Calculated properties

formula	space group	theory	remark	E_mix (ref. Zn₂SiO₄ and Zn₂GeO₄, both R3̄) [meV/atom]
Zn6SiGe2O12	P1	AM05+U	doubtful: it includes the strain energy of another functional's geometry	4.100
Zn12SiGe5O24	P1	HSE06 hybrid DFT	doubtful: it includes the strain energy of another functional's geometry	1.486